Computed values

tetragonal GaScY (P4/nmm), (100) face, 8.5 Å thick layer; DFT (LDA); work function 2.46 eV